Q: What does r2SCAN on r2SCAN+rVV10 geometries give for intact adsorbed PhSH on Mo(110) with one threefold-site O atom per two top-layer Mo atoms (2×1 periodicity) (adsorbed at an areal density of 0.89/nm²)?
A: The WF after adsorption is 4.23 eV.

Task: estimate the r2SCAN on r2SCAN+rVV10 geometries result for adsorbed atomic F on Ru(0001), with a quarter layer of O in hcp hollows (2×2) (coverage 0.99 per nm²).
Answer: WF after adsorption 5.61 eV